Simulation summary

Neutral interstitial Fe (Fe_i) in CaRuFeP2 [I-4m2] (25-atom cell, from the pure elements) was studied in DFT (PBEsol) (remark: doubtful), where its formation energy E_f equals 2.69 eV.